r²SCAN run on IGZO [P2/m], defect pair of substitutional aluminum on the gallium site and substitutional aluminum on the gallium site (Al_Ga–Al_Ga), Ga and Zn ordered in rows, charge 0 (remark: such values missed their lab check, which had only other elements) finished: initial-state Zn 2p binding-energy shift from the perfect crystal (one atom 2.7 Å from the defect's centre) = 0.08 eV, initial-state Ga 2p binding-energy shift from the perfect crystal (mean over 2 atoms 3.5 Å from the defect's centre) = 0.07 eV, initial-state Zn 2p binding-energy shift from the perfect crystal (mean over 2 atoms 4.3 Å from the defect's centre) = 0.05 eV